{"compound": "am-HfO2 with a surface F concentration of 6.7 at./nm²", "system": "surface Hf atom (bonded to 5 O and F, and to Cl of the adsorbate; 3.2 Å below the adsorbate-free surface's top heavy atom) beside reacted HCl (split into Cl (on Hf) and H (on O)), coverage 0.84 per nm²", "method": "r2SCAN+rVV10", "remark": "one small patch, and a learned potential made the glass; the surface is metastable, as it has a lower form; other products may be lower", "shortest Hf-O bond distance [Å]": 2.05, "Hf-O bond length (max) [Å]": 2.73, "Hf–F bond length [Å]": 2.13, "hafnium–chlorine bond distance to the adsorbate [Å]": 2.44}